Computed values

| Crystal | Space group | Case | Method | Result |
|---|---|---|---|---|
| monoclinic Ir$_{2}$PtNiSi$_{4}$ | Pm, #6 | under uniaxial strain of +2.4% in the [100] direction, other dimensions fixed | PBE | mean nearest-neighbor separation 2.404 Å; smallest first-neighbour distance of silicon 2.382 Å; distance from silicon to the furthest atom in its first coordination sphere 2.848 Å |
| orthorhombic ZrCoH$_{3}$ | Cmcm, #63 | [001], [010] shear strain component = +1.12% | PBE | mean nearest-neighbor separation 1.747 Å; smallest first-neighbour distance of cobalt 1.610 Å; distance from cobalt to the furthest atom in its first coordination sphere 1.766 Å |